At the r²SCAN+rVV10 level, a freestanding (111)-oriented HfO₂ thin film 2 cation layers thick, cut from the ferroelectric orthorhombic Pca2_1 phase (polar axis along c, 4 H₂O adsorbed on each surface and 1 H⁺ transferred from the positive to the negative surface per 45 Å² cell) (remark: the same calculation in HSE06 missed its lab check; some molecules are loosely bound and turn easily; sensitive to the arrangement of H; the k-mesh can miss a band edge) shows an ionisation energy (from the bulk band edge, polarization's positive face) of 6.13 eV and an ionisation energy (from the bulk band edge, polarization's negative face) of 5.10 eV.

At the HSE06 on r²SCAN+rVV10 geometries level, a freestanding (110)-oriented Hf₀.₅Zr₀.₅O₂ thin film 8 cation layers thick, cut from the ferroelectric orthorhombic Pca2_1 phase (P along c, Hf and Zr ordered on alternate planes, 3 NH substituted for as many O per 37 Å² on each face) (remark: this method missed its lab check; sensitive to the arrangement of H; the k-mesh can miss a band edge) shows an ionisation energy (from the bulk band edge, mean of both faces) of 6.87 eV.

At the r²SCAN+rVV10 level, a free-standing (110) film of 4 cation layers cut from rutile (P42/mnm) TiO2 (2×1 cell, with 2 HCl taken up on each face per 38 Å² cell) (remark: the same calculation in HSE06 missed its lab check; sensitive to the arrangement of H; the k-mesh can miss a band edge) shows an ionisation energy (from the bulk band edge, mean of both faces) of 7.47 eV.

At the one-shot HSE06 on r²SCAN+rVV10 orbitals and geometries level, a freestanding (111)-oriented ZrO₂ thin film 8 cation layers thick, cut from the ferroelectric orthorhombic Pca2_1 phase (polar direction c, at the film's own equilibrium in-plane lattice, areas of the bulk-truncated cell, no surface passivation) (remark: this method missed its lab check; the k-mesh can miss a band edge) shows an ionisation energy (from the bulk band edge, polarization's positive face) of 6.81 eV and an ionisation energy (from the bulk band edge, polarization's negative face) of 9.51 eV.

According to one-shot HSE06 on r²SCAN+rVV10 orbitals and geometries, a (0001)-cut slab of B4 (wurtzite, P63mc) AlN with 3 cationic layers and vacuum on both sides (bare, faces named by its polarization as cut) (remark: not checked against measurements; the film left that phase as it relaxed, and what it became depends on the search; the k-mesh can miss a band edge) has an ionisation energy (polarization's positive face) of 6.41 eV, an ionisation energy (polarization's negative face) of 6.41 eV, an electron affinity (polarization's positive face) of 1.29 eV, an electron affinity (polarization's negative face) of 1.29 eV and a computed band gap (counting any surface states) of 5.12 eV.

According to HSE06 on r²SCAN+rVV10 geometries, an unsupported 4-cation-layer slab model of the rutile (P42/mnm) GeO₂ (100) surface (unpassivated) (remark: this method missed its lab check; the k-mesh can miss a band edge) has an ionisation energy (from the bulk band edge, mean of both faces) of 9.52 eV.

According to HSE06 on r²SCAN+rVV10 geometries, an isolated Al₂O₃(100) slab of 6 cation layers built from the θ phase (C2/m) (Miller indices referred to a 11.8 × 2.9 × 5.6 Å cell, clean surface) (remark: not checked against measurements; the k-mesh can miss a band edge) has an ionisation energy (mean of both faces) of 7.90 eV, an electron affinity (mean of both faces) of 1.73 eV and a computed band gap (counting any surface states) of 6.17 eV.